Calculated properties

Formula	Case	Functional	Remark	Minimum energy thermochemically required for the reaction at 0 K [eV]
gas-phase dissociative ionization e⁻ + CrCp(CO)(NO) → CrCp(CO) + NO⁺ + 2 e⁻	-	B2GP-PLYP-D3(BJ)//ωB97X-D3(BJ)	not checked against measurements	10.77
gas-phase ion-pair formation e⁻ + Ni(NMe2) → Ni⁻ + NMe2⁺ (rearranged) + e⁻	-	r²SCAN-D4//ωB97X-D3(BJ)	not checked against measurements; the double hybrid and the other functionals disagree	7.36
gas-phase ion-pair formation e⁻ + SeH(NEt2) → Se(NEt2)⁺ + H⁻ + e⁻	-	PBE0-D3(BJ)//ωB97X-D3(BJ)	not checked against measurements	9.54
gas-phase dissociative electron attachment e⁻ + SePh2 → SePh + Ph⁻	-	PBE0-D3(BJ)//ωB97X-D3(BJ)	not checked against measurements	2.09
gas-phase ion-pair formation e⁻ + SiH2(NMe2) → SiH2⁻ + NMe2⁺ (rearranged) + e⁻	-	B2GP-PLYP-D3(BJ)//ωB97X-D3(BJ)	not checked against measurements	7.77
the gas-phase dissociative ionization e⁻ + Mg(OH)(OtBu) → Mg(OtBu)⁺ (rearranged) + OH + 2 e⁻	-	CCSD(T)//ωB97X-D3(BJ)	not checked against measurements	11.78
gas-phase dissociative ionization e⁻ + ScH(iPr)2 → ScH(iPr)⁺ + iPr + 2 e⁻	-	PBE0-D3(BJ)//ωB97X-D3(BJ)	not checked against measurements	8.21
gas-phase reaction Y(iPr)Cl2 + e⁻ → YCl2⁺ + iPr• + 2 e⁻	-	CCSD(T)//ωB97X-D3(BJ)	not checked against measurements	9.30
ion-pair production in the gas phase (e + SnF4(AsH3) → SnF3(AsH3)⁺ + F⁻ + e)	-	CCSD(T)//ωB97X-D3(BJ)	not checked against measurements	9.05
gas-phase dissociative ionization e⁻ + Ge(OH)(Me-amd) → Ge(Me-amd) + OH⁺ + 2 e⁻	Me-amd: N,N'-dimethylacetamidinato	CCSD(T)//ωB97X-D3(BJ)	not checked against measurements	17.10
NiPr2⁺ (rearranged structure) + GeCl3⁻ ion-pair channel of electron collisions with GeCl3(NiPr2) in the gas phase	-	ωB97M-V//ωB97X-D3(BJ)	not checked against measurements	3.75
gas-phase dissociative ionization e⁻ + BMe2(CH2SiMe3) → BMe(CH2SiMe3) + CH3⁺ + 2 e⁻	-	r²SCAN-D4//ωB97X-D3(BJ)	not checked against measurements	14.20